Formula & System & Method & Remark & Infrared band strength per cell for out-of-plane polarisation [km/mol] \\
\hline
hydroxylated (-111) face of monoclinic-phase HfO$_{2}$ with singly coordinated OH at 2.3 nm⁻² and bridging OH at 2.3 nm⁻² & band of the O-H stretch of weakly hydrogen-bonded OH bonded to Hf (one mode per cell) at the reacting site after the step O-H* + RuCp2 → O-Ru(C5H5)* + CpH, cell covering 1.3 square nanometres & rev-vdW-DF2 & not checked against measurements; the product may have lower forms & 10 \\